Simulation summary

## CdMgO2 (R3m), hydrogen at an interstitial site (H_i)
DD-RSH-CAM results
transition level above valence band (+1/0): 3.40 eV
transition level below conduction band (+1/0): 0.06 eV